{"formula": "NbWCu2Al4", "sg": "C222", "case": "C222 order", "xc": "PET-OMAD-S (machine-learned potential)", "transverse elastic wave velocity in the polycrystal [km/s]": 2.940, "Debye temperature (elastic) [K]": 401.8}
{"formula": "ZrPdSi", "sg": "Pnma", "xc": "r2SCAN meta-GGA", "longest Zr bond length in the first coordination shell [Å]": 3.481}